DFT results

formula & symmetry & system & method & mean U_LR (r2SCAN) [eV] & mean linear-response V (metal–ligand, r2SCAN) [eV] \\
\hline
tetragonal Mn$_2$KAsSe & I4mm, tetragonal & element: Mn & r2SCAN+U+V & 4.91 & 0.08 \\
trigonal MnSbTe$_2$I & P3m1, trigonal & element: Mn & r2SCAN+U+V & 4.47 & 0.26 \\